Computed values

Task: estimate the r²SCAN-D4 result for Zr in CHA-type silica with 2 Ge.
Answer: Eb(CH₃CN) 107 kJ mol⁻¹, ρ_calc 1.82 g/cm3 and limiting pore aperture 3.5 Å